{"compound": "niobium arsenide (NbAs)", "space_group": "No. 109", "system": "isolated 0.69 nm thick (100) slab, thickness: 4 atomic layers, top-side adsorbate: ordered F at 2.4 atoms/nm², temperature: 300 K, transport direction: [010]", "method": "PBEsol + non-self-consistent spin-orbit coupling on rescaled r2SCAN geometries", "remark": "not checked against measurements; a slightly lower magnetic state may exist; for the clean film: a slightly lower magnetic state may exist", "ratio to the clean film's ballistic conductance (along the same crystal direction)": 0.761}
{"compound": "TiSi2", "space_group": "Fddd", "system": "free-standing 0.87 nm thick (111) film, with a the shortest axis and c the longest, 14 atomic layers, both faces Si-terminated and cut 0.28 Å above the next Si layer, with 4.4 N atoms/nm² adsorbed in an ordered layer on the top face, 300 K, current along [1-10]", "method": "DFT (r2SCAN)", "remark": "not checked against measurements; for the clean film: partly reconstructed from the ideal cut", "ratio to the clean film's ballistic conductance (along the same crystal direction)": 0.932}
{"compound": "CuAl2 intermetallic", "space_group": "No. 140", "system": "isolated 1.12 nm thick (101) slab, 18 atomic planes, both sides ending in Al 0.34 Å above the adjacent Cu plane as cut, ordered Cl overlayer adsorbed on the upper side at 4.3 atoms nm⁻², current in the [1-1-1] direction at 300 K", "method": "PBEsol on rescaled r2SCAN geometries", "remark": "not checked against measurements; for the clean film: partly reconstructed from the ideal cut", "ratio to the clean film's ballistic conductance (along the same crystal direction)": 0.806}